Simulation summary

Crystal & Symmetry & Case & Functional & Remark & Result \\
\hline
calcite-type ScBO3 & R-3c & Cl on O's site & r2SCAN with HSE06 band edges & further charges may be stable & number of unpaired electrons in the +1 charge state 0.00; number of unpaired electrons in the 0 charge state 1 \\
(011)-oriented gamma-tellurium(IV) oxide surface & - & terminated by Te over 2 O, from the bulk band edges & HSE06 & - & E$_{vac}$ − E$_{VBM}$ 6.97 eV \\